First-principles data

| compound | case | theory | remark | binding energy of the W 4f7/2 photoemission line (zero at the Fermi level, calibrated using one measured line) [eV] | ΔEB(W 4f7/2) relative to the substrate line [eV] |
|---|---|---|---|---|---|
| adsorbate-free W (110) facet | surface W atom (bonded to 10 W, and to Mo and Cl of the adsorbate; level with the adsorbate-free surface's top heavy atom; one of 2 alike) beside the adsorbed product of the step MoOCl4 → MoOCl3* + Cl*, coverage 0.88 × 10¹⁴ cm⁻² | PBEsol ΔSCF on r2SCAN+rVV10 geometries | its lab check passed, but had no case like this; not fully relaxed in its magnetic state; the product may have lower forms | 31.10 | -0.29 |